Simulation summary

| Crystal | Symmetry | System | Theory | Surface energy σ [J m⁻²] |
|---|---|---|---|---|
| HfTi2VO8 | Immm | (001) surface, 9.9 Å film | PBEsol | 0.85 |